DFT results

Calculations on fluorine incorporated in place of oxygen in the amorphous In₂O₃ network (n-type limit (E_F at the CBM), ½F₂ and ½O₂ reservoirs, O site with pre-defect bonds to In of 2.12, 2.12, 2.18 and 2.25 Å) with HISS (remark: a learned potential made the glass; not checked against measurements; one site in one model; the ion has left its site, so it's more like an interstitial near a neutral vacancy) yield a formation energy (charge -1) of 1.72 eV.
With HSE06, we obtain for interstitial hydrogen near the interface of a pseudomorphic Si₀.₅Ge₀.₅ layer on Si(001) (1.4 Å into the Si0.5Ge0.5 from interface 1, bonded to 1 Ge + 1 Si at charge +1, bonded to 1 Si at charge -1, Fermi level at the VBM of Si0.5Ge0.5, against H2 molecules) (remark: one site in one model; not checked against measurements) a formation energy (charge 0) of 1.83 eV and a formation energy (charge -1) of 1.77 eV.